[a mean-field microkinetic model on optB88-vdW//rev-vdW-DF2 (worse than guessing on published processes)] thermal ALD of rhodium films on Rh(111) from [Rh(acac)3] with consecutive O2 and CH3OH exposures, doses: 10 Pa for 2 s then 100 Pa for 10 s then 100 Pa for 10 s, with 5 s purges, acac: acetylacetonate (remark: this model missed its lab check; the model has no sink for the precursor's carbon, so any that stays limits growth; no sign that the precursor is stable): upper temperature limit of the ALD window (scanned from 50 to 400 °C) = 400 °C
[a mean-field microkinetic model on optB88-vdW//rev-vdW-DF2 (worse than guessing on published processes)] RuCp(CO)2Et/purge/O2/purge/H2/purge sequence for thermal ALD of Ru on Ru(0001), doses: 10 Pa for 2 s then 100 Pa for 10 s then 100 Pa for 10 s, with 5 s purges (remark: this model missed its lab check; the model has no sink for the precursor's carbon, so any that stays limits growth; no sign that the precursor is stable): upper temperature limit of the ALD window (scanned from 50 to 400 °C) = 400 °C
[a mean-field microkinetic model on rev-vdW-DF2 (worse than guessing on published processes)] thermally driven atomic layer deposition of RhSi on RhSi(011) (MnP prototype, b < a < c, Si termination) with the Rh(CH2CHCH2)3 half-cycle followed by the SiH3N(CH3)2 half-cycle, doses: 10 Pa for 2 s then 100 Pa for 10 s, with 5 s purges (remark: this model missed its lab check; growth from the precursor alone may be false; the precursor already loosens a ligand as it lands; the model has no sink for the precursor's carbon, so any that stays limits growth; no sign that the precursor is stable; rests on which adsorbates are assumed to crowd each other; the precursor may go on decomposing, so the real window may end far lower; the film may be impure): upper temperature limit of the ALD window (scanned from 50 to 400 °C) = 300 °C
[a mean-field microkinetic model on rev-vdW-DF2 (worse than guessing on published processes)] thermal ALD of Ir on Ir(211) using sequential exposures to Ir(acac)(CO)2, O2 and H2, doses: 10 Pa for 2 s then 100 Pa for 10 s then 100 Pa for 10 s, with 5 s purges, acac: acetylacetonate (remark: this model missed its lab check; every site acts as a step edge in the model; the precursor already loosens a ligand as it lands; the model has no sink for the precursor's carbon, so any that stays limits growth; no sign that the precursor is stable; the precursor may go on decomposing, so the real window may end far lower; the film may be impure; near this end, the outcome rests on a by-product's vapour pressure, which is very unsure; near this end, etching may be this functional's error): upper temperature limit of the ALD window (scanned from 50 to 400 °C) = 375 °C
[a mean-field microkinetic model on optB88-vdW//rev-vdW-DF2 (worse than guessing on published processes)] thermal ALD of Ni2Si on Ni-terminated δ-Ni2Si(100) (axes b < a < c) from NiCp2, then SiCl4, then H2, doses: 10 Pa for 2 s then 100 Pa for 10 s then 100 Pa for 10 s, with 5 s purges (remark: this model missed its lab check; the model has no sink for the precursor's carbon, so any that stays limits growth; no sign that the precursor is stable; a dose's limit may be the assumed depth at some temperatures): upper temperature limit of the ALD window (scanned from 50 to 400 °C) = 400 °C
[a mean-field microkinetic model on optB88-vdW//rev-vdW-DF2 (worse than guessing on published processes)] Mo(PhEt)2/purge/N2O/purge sequence for thermal Mo ALD on Mo(110), doses: 10 Pa for 2 s then 100 Pa for 10 s, with 5 s purges, PhEt: ethylbenzene (remark: this model missed its lab check; the model has no sink for the precursor's carbon, so any that stays limits growth; no sign that the precursor is stable; saturation is unsure, as dense layers rebuild the surface): upper temperature limit of the ALD window (scanned from 50 to 400 °C) = 400 °C
[a mean-field microkinetic model on r2SCAN+rVV10//rev-vdW-DF2 (worse than guessing on published processes)] thermal ALD of NbSi2 on Si-terminated NbSi2(10-12) from Nb(CH3)3Cl2, then SiH2I2, doses: 10 Pa for 2 s then 100 Pa for 10 s, with 5 s purges (remark: this model missed its lab check; the model has no sink for the precursor's carbon, so any that stays limits growth; no sign that the precursor is stable; some by-products' volatility is assumed; saturation is unsure, as dense layers rebuild the surface): upper temperature limit of the ALD window (scanned from 50 to 400 °C) = 400 °C
[a mean-field microkinetic model on optB88-vdW//rev-vdW-DF2 (worse than guessing on published processes)] PtSi thermal ALD (PtCl2(CO)2 → SiH4 pulse sequence) on PtSi(011) (Si-terminated, b < a < c), doses: 10 Pa for 2 s then 100 Pa for 10 s, with 5 s purges (remark: this model missed its lab check; growth from the precursor alone may be false; the model has no sink for the precursor's carbon, so any that stays limits growth; no sign that the precursor is stable; some by-products' volatility is assumed; saturation is unsure, as dense layers rebuild the surface; a dose's limit may be the assumed depth at some temperatures): upper temperature limit of the ALD window (scanned from 50 to 400 °C) = 400 °C